Simulation summary

Compound  Space group  Case  Method  Remark  Result
SrAgCu2(11-20) surface  #160  4.3 Å thick layer  LDA  -  D(E) averaged from about 0.2 eV below to about 0.2 eV above EF 0.368 states/eV per atom
ordered TaW0.5Mo0.5  #225  W_Mo^0, 32-atom supercell, elemental reference states  PBEsol  -  defect formation enthalpy ΔHf 0.16 eV
Hf3CP  #63  B_C, substitution level 1/6  PBEsol  -  D(E) averaged from about 0.4 eV below to about 0.4 eV above EF 0.402 states/eV per atom
ordered NiSe1.5S0.5  -  V_S^0 in a sheet, 36-atom supercell, elemental reference states  PBEsol  -  defect formation enthalpy ΔHf 0.96 eV
In2Si2O7  #12  Ga_In, substitution level 1/8  HSE06  -  substitutional energy -0.17 eV
TiMoAlC  P63mc  (11-20) surface, 6.0 Å film  r2SCAN  -  D(E) averaged from about 0.2 eV below to about 0.2 eV above EF 0.582 states/eV per atom
WCoNi2(100) surface  #139  5.2 Å thick layer  r2SCAN  doubtful: the cells may be in different spin or electronic states, so their differences needn't come from the stated change  D(E) averaged from about 0.2 eV below to about 0.2 eV above EF 0.799 states/eV per atom
IrBiS  #29  -  SevenNet-l3i5+D3(BJ) (machine-learned potential)  -  ΔEf -0.38 eV per atom
α-quartz GeO2  -  Bi_Ge, substitution level 1/9  HSE06  -  substitutional energy 3.92 eV
La2Ni3ZnSi4  #115  Si_Ni^0 (4-fold site), cell size N_atoms = 30  r2SCAN  -  mean outward NN displacement Δr around the defect 0.095 Å; greatest distance moved by any host atom 0.100 Å
CaRhSiN  #129  N_Si^0, 32-atom supercell, elemental reference states  LAK  doubtful: it includes the strain energy of another functional's geometry  defect formation enthalpy ΔHf 3.14 eV
Co2PtNi2  -  thin (001)-oriented layer, t_film ≈ 8 Å, surface ∥ parent {110}_tet  PBEsol  -  cell parameter a 3.576 Å; lattice parameter b 7.945 Å; avg. NN distance rNN 2.418 Å; height difference Δz between the highest and lowest atoms 6.941 Å
Mg12Ag2AlGa  Cmmm  -  PET-OMat-S (machine-learned potential)  -  volume per atom 21.0 Å³ per atom
AgMnSe2(11-20) surface  #164  3.8 Å thick layer  PBEsol  doubtful  D(E) averaged from about 0.2 eV below to about 0.2 eV above EF 0.502 states/eV per atom
Sr5Ca2(001) surface  #12  9.1 Å thick layer  PBEsol  -  E_vac − EF 2.52 eV
Ag2PO4(001) surface  #70  8.9 Å thick layer  PBEsol  -  surface energy σ 0.74 J m-2